Simulation summary

crystal	symmetry	case	functional	result
Nb3Mn3C	I41md	double counting: fixed, kelvin: 600	PBEsol+DMFT at 600 K with a fixed double counting	magnetic-ion PDOS normalized to the total DOS at the poorer DMFT gap edge (0 when the gap is absent or determined by a wide band) 0.0 %
Mn$_{2}$CrO$_{6}$	C2/m, #12	double counting: following, kelvin: 600	PBEsol+DMFT at 600 K	magnetic-ion PDOS normalized to the total DOS at the poorer DMFT gap edge (0 when the gap is absent or determined by a wide band) 0.0 %
LuMn$_{2}$O$_{5}$	Pbam, #55	-	PBEsol+DMFT at 600 K	magnetic-ion PDOS normalized to the total DOS at the poorer DMFT gap edge (0 when the gap is absent or determined by a wide band) 33 %; mean long-time local moment on manganese in dynamical mean-field theory 3.4 μB
Ca4MnO5	C2/m	double counting: following, kelvin: 600	PBEsol+DMFT at 600 K	magnetic-ion PDOS normalized to the total DOS at the poorer DMFT gap edge (0 when the gap is absent or determined by a wide band) 28 %; mean long-time local moment on manganese in dynamical mean-field theory 4.9 μB
Ni11Fe4S16	P-3m1	double counting: fixed, kelvin: 600	PBEsol+DMFT at 600 K with a fixed double counting	magnetic-ion PDOS normalized to the total DOS at the poorer DMFT gap edge (0 when the gap is absent or determined by a wide band) 0.0 %
Co$_{3}$H	P6$_{3}$22, #182	double counting: fixed, kelvin: 1200	PBEsol+DMFT at 1200 K with a fixed double counting	magnetic-ion PDOS normalized to the total DOS at the poorer DMFT gap edge (0 when the gap is absent or determined by a wide band) 0.0 %
Mn$_{3}$IrH	P6$_{3}$/mmc, #194	double counting: fixed, kelvin: 600	PBEsol+DMFT at 600 K with a fixed double counting	magnetic-ion PDOS normalized to the total DOS at the poorer DMFT gap edge (0 when the gap is absent or determined by a wide band) 0.0 %
orthorhombic LiMnO$_{2}$	-	double counting: following, kelvin: 600	PBEsol+DMFT at 600 K	magnetic-ion PDOS normalized to the total DOS at the poorer DMFT gap edge (0 when the gap is absent or determined by a wide band) 64 %